Compound, Case, Method, Remark, Core-level Ga 2p binding-energy shift (relative to its element's mean in the defect-free film) [eV]
amorphous In-Ga-O with In:Ga = 1:5, "Ga atom (with a share of the trapped electrons; neighbours O at 1.87, 1.89 and 1.91 Å; nearest metal In at 2.74 Å; 1.62 Å from the defect) at an O vacancy (charge 0; the missing O was bonded to 1 In and 2 Ga; nearest metals Ga at 1.6 Å, Ga at 2.1 Å, In at 2.2 Å, Ga at 3.0 Å and Ga at 3.3 Å)", LAK ΔSCF on r²SCAN geometries, not checked against measurements; a learned potential made the glass, -0.37